Calculated properties

## Ca₂CoF₆ (P2₁/c, No. 14)
r²SCAN+U results
average cobalt spin moment with its induced spin polarisation included: 3 μB

## LiVO2 (C2/m)
r²SCAN results
average vanadium spin moment with its induced spin polarisation included: 1.84 μB

## BiO₈RuSc₂ (Cmmm, No. 65)
r²SCAN results
average ruthenium spin moment with its induced spin polarisation included: 1 μB

## InScY (I4mm, No. 107)
r²SCAN results
average yttrium spin moment with its induced spin polarisation included: 0.71 μB
average scandium spin moment with its induced spin polarisation included: 0.78 μB

## LaVO₃ (lanthanum vanadite) (Imma, No. 74)
r²SCAN results
average vanadium spin moment with its induced spin polarisation included: 1.95 μB

## Tl2WBr6 (I4/m)
r²SCAN+U+rVV10 results
average tungsten spin moment with its induced spin polarisation included: 2 μB

## Li₂MnO₈P₂V (P2₁/m, No. 11)
r²SCAN+U results
average manganese spin moment with its induced spin polarisation included: 5 μB
average vanadium spin moment with its induced spin polarisation included: 3 μB

## F₆FeKNi (P312, No. 149)
r²SCAN+U results
average nickel spin moment with its induced spin polarisation included: 2 μB
average iron spin moment with its induced spin polarisation included: 5 μB

## CoSO₄ (cobalt sulfate) (I4̄, No. 82)
r²SCAN+U results
average cobalt spin moment with its induced spin polarisation included: 3 μB

## F₇MoSr (P2₁, No. 4)
r²SCAN+U results
average molybdenum spin moment with its induced spin polarisation included: 1 μB

## In2VO5 (Cmcm)
r²SCAN+U results
average vanadium spin moment with its induced spin polarisation included: 1 μB

## CoLa₈PtRh₂ (P2/m, No. 10)
r²SCAN results
average cobalt spin moment with its induced spin polarisation included: 0.11 μB

## CaMoO₅Si (C2/c, No. 15)
r²SCAN+U results
average molybdenum spin moment with its induced spin polarisation included: 2 μB

## CdF₉Ni₂Tl₃ (P3̄m1, No. 164)
r²SCAN+U results
average nickel spin moment with its induced spin polarisation included: 2 μB

## MnAlCl5 (C2/c)
r²SCAN+U+rVV10 results
average manganese spin moment with its induced spin polarisation included: 5 μB

## FeLiO₈W₂ (C2/c, No. 15)
r²SCAN+U results
average iron spin moment with its induced spin polarisation included: 5 μB

## AlBa₂Te₅Ti (Cmc2₁, No. 36)
r²SCAN+rVV10 results
average titanium spin moment with its induced spin polarisation included: 1 μB

## Cd₃I₈Mn (R3̄m, No. 166)
r²SCAN+U+rVV10 results
average manganese spin moment with its induced spin polarisation included: 5 μB

## HfMn₂Se₆ (C2/m, No. 12)
r²SCAN+rVV10 results
average manganese spin moment with its induced spin polarisation included: 3 μB

## Cl₂F₂NiTl₂ (C2/m, No. 12)
r²SCAN+U+rVV10 results
average nickel spin moment with its induced spin polarisation included: 2 μB

## Ag₂BaEuF₂Te₂ (P4mm, No. 99)
r²SCAN+U results
average europium spin moment with its induced spin polarisation included: 6.98 μB

## MnNbO₆Sr₂ (I4/m, No. 87)
r²SCAN+U results
average manganese spin moment with its induced spin polarisation included: 4 μB

## Al₃CuZr₂ (R3̄m, No. 166)
r²SCAN results
average zirconium spin moment with its induced spin polarisation included: 0.73 μB

## AuF₆Sn (P1̄, No. 2)
r²SCAN+rVV10 results
average gold spin moment with its induced spin polarisation included: 1 μB

## AgB₃F₁₂ (R3c, No. 161)
r²SCAN results
average silver spin moment with its induced spin polarisation included: 2 μB

## Cl₆ReTl (R3̄, No. 148)
r²SCAN results
average rhenium spin moment with its induced spin polarisation included: 1.98 μB

## CaInIrO₆ (P3̄1c, No. 163)
r²SCAN results
average iridium spin moment with its induced spin polarisation included: 1.97 μB

## Cr₂Rb₃ScSe₆ (C2/m, No. 12)
r²SCAN+rVV10 results
average chromium spin moment with its induced spin polarisation included: 3 μB

## Br₅Cs₂FRe (I4mm, No. 107)
r²SCAN+rVV10 results
average rhenium spin moment with its induced spin polarisation included: 3 μB

## F₆MnW (R3̄, No. 148)
r²SCAN+U results
average manganese spin moment with its induced spin polarisation included: 5 μB
average tungsten spin moment with its induced spin polarisation included: 2 μB

## BaO₅RuSr₂ (Immm, No. 71)
r²SCAN results
average ruthenium spin moment with its induced spin polarisation included: 1.97 μB

## Li₄MnNbO₁₂W₂ (P1, No. 1)
r²SCAN+U results
average manganese spin moment with its induced spin polarisation included: 4 μB